DFT-HSE06 run on AlN, (Si_Al–Ti_Al) defect complex, charge -1, spin 3/2, about C1 symmetry, nucleus: Al with 4 N at 1.82 to 1.91 Å, 3.32 Å from the atom with the most spin finished: ²⁷Al nuclear quadrupole coupling constant (NQCC) = -6.23 MHz, EFG asymmetry parameter η = 0.46, spin density integrated over the atom's Voronoi cell = 0.013 electrons, spin-up minus spin-down s occupation in the atom's PAW sphere = 0.003 electrons, net p-electron spin within the atom's projector augmented-wave sphere = 0.003 electrons, d-projected spin magnetization within the atom's PAW sphere = 0.002 electrons